{"compound": "reaction Al(N(CH3)2)(CH3)* → Al(N(CH3)2)* + CH3* on Mo(110)", "method": "rev-vdW-DF2", "remark": "this method puts whole depositions too far uphill", "ΔEr (each adsorbed species calculated separately) [eV]": -0.20}
{"compound": "a-SiCN:H with 21 at.% H (modeled as Si₄₆N₃₂C₂₆H₂₈)", "system": "reaction Si-N + HF → Si-F + H-N of one molecule with one Si-N bond, mean over 2 typical bonds", "method": "rev-vdW-DF2 on r²SCAN+rVV10 geometries", "remark": "the same calculation in r2SCAN+rVV10 missed its lab check on reaction energies; the glass is a bond-switching model; this glass's gap and easiest reactions may be those of defects; many such bonds gave no path; at some sites the attacked bond doesn't fully break", "reaction energy ΔE referenced to the isolated molecule and the bare glass, negative if favorable [eV]": 0.34}
{"compound": "bond cleavage in adsorbed SiHOH yielding SiOH* + H* on the Mo/Si termination of tetragonal MoSi₂(110)", "method": "rev-vdW-DF2", "remark": "not checked against measurements", "ΔEr (each adsorbed species calculated separately) [eV]": 0.16}
{"compound": "reaction Ir(CH3C(O)CHC(CH2)O)(acac)2* → Ir(acac)2* + CH3C(O)CHC(CH2)O* on Si-terminated IrSi(011) (axes b < a < c)", "system": "acac: acetylacetonate", "method": "RPBE//rev-vdW-DF2", "remark": "this method puts whole depositions too far uphill", "ΔEr (each adsorbed species calculated separately) [eV]": -2.66}
{"compound": "Rh(CH₂CHCH₂)* dissociation to Rh(CH₂CHCH)* + H* at the (111) surface of rhodium", "method": "RPBE//rev-vdW-DF2", "remark": "this method puts whole depositions too far uphill", "ΔEr (each adsorbed species calculated separately) [eV]": 0.32}
{"compound": "reaction Al(dmap)* → Al* + dmap* on Ni(111)", "system": "dmap: 1-dimethylamino-2-propoxide", "method": "r²SCAN+rVV10//rev-vdW-DF2", "remark": "this method puts whole depositions too far uphill", "ΔEr (each adsorbed species calculated separately) [eV]": 0.86}
{"compound": "amorphous Al₂O₃ with 7.2 OH/nm²", "system": "reaction [C8H17S]* + MoCl5 → Cl* + [C8H17S]MoCl4 at a full inhibitor layer of 1-octanethiol (bound by OctSH + OH* → C8H17S* + H2O; 4.5 per nm²), 1.11 nm² cell", "method": "optB88-vdW//r²SCAN+rVV10", "remark": "not checked against measurements; one patch of a glass that a learned potential made; the slab has a lower form", "reaction energy from the separated reactants to the adsorbed products [eV]": -1.15}
{"compound": "reaction H2* + F* → HF* + H* on Si/Ti-terminated C54-TiSi2(131) (axes a < b < c)", "method": "RPBE//rev-vdW-DF2", "remark": "not checked against measurements", "ΔEr (each adsorbed species calculated separately) [eV]": 1.35}
{"compound": "surface reaction Ta(NH₃)I₂(a) → Ta(NH₂)I₂(a) + H(a) on the N termination of ε-TaN(101̄1)", "method": "r²SCAN+rVV10//rev-vdW-DF2", "remark": "this method puts whole depositions too far uphill", "ΔEr (each adsorbed species calculated separately) [eV]": -1.09}
{"compound": "the reaction CH3C(CH2)OH* → CH3C(CH)OH* + H* on Co/Si-terminated CoSi2(110)", "method": "RPBE//rev-vdW-DF2", "remark": "not checked against measurements", "ΔEr (each adsorbed species calculated separately) [eV]": 0.06}
{"compound": "reaction W((CH3)3CN)2(N(CH3)2)2* + O* → W((CH3)3CN)2(CH3NCH2)(N(CH3)2)* + OH* on W(110)", "method": "optB88-vdW//rev-vdW-DF2", "remark": "this method puts whole depositions too far uphill", "ΔEr (each adsorbed species calculated separately) [eV]": 0.35}
{"compound": "reaction Mo(N(CH3)2)2N* → Mo(N(CH3)2)N* + N(CH3)2* on Mo/N-terminated β-Mo2N(001)", "method": "r²SCAN+rVV10//rev-vdW-DF2", "remark": "this method puts whole depositions too far uphill", "ΔEr (each adsorbed species calculated separately) [eV]": 0.68}
{"compound": "otherwise H-covered Si(001) with a (2×1) reconstruction", "system": "reaction SiCl2(g) → SiCl2* (addition to dangling bonds; the Si atom bridges the two sites) at the two atoms of one dimer (bare Ge and bare Ge), 2.36 nm² cell", "method": "RPBE//r²SCAN+rVV10", "remark": "not checked against measurements", "energy change on going from the separated reactants to the product [eV]": -1.38}
{"compound": "model native oxide of Cu: Cu₂O(100), bridging OH coverage 5.6 per nm²", "system": "reaction Ru(cymene)(chd) → C16H21Ru* + H* (by C-H scission; Ru(cymene)(chd) = (1,3-cyclohexadiene)(p-cymene)ruthenium), 1.43 nm² cell", "method": "rev-vdW-DF2//r²SCAN+rVV10", "remark": "not checked against measurements", "reaction energy from the separated reactants to the adsorbed products [eV]": 0.37}
{"compound": "Cl loss from cyclo[CH(SiCl)CHCHCHCH]* to the surface, giving cyclo[CH(Si)CHCHCHCH]* + Cl*, on Co/Si-terminated CoSi(100)", "method": "RPBE//rev-vdW-DF2", "remark": "not checked against measurements", "ΔEr (each adsorbed species calculated separately) [eV]": 0.29}
{"compound": "H-terminated Si(100)-(2×1), one H per surface dimer atom", "system": "reaction SiHCl3 → SiHCl2* + Cl* (opening one of the surface's Si-Si bonds), 1.18 nm² cell", "method": "ωB97M-V//r²SCAN+rVV10", "remark": "not checked against measurements", "reaction energy from the separated reactants to the adsorbed products [eV]": -0.12}